DFT results

compound & symmetry & method & remark & formation enthalpy [eV per atom] \\
\hline
SnGeSi$_4$ & Imm2 & HSE06 & doubtful: it includes the strain energy of another functional's geometry & 0.1 \\
intermetallic Ti$_2$CuAl$_3$ & Cmmm & r2SCAN & - & -0.4 \\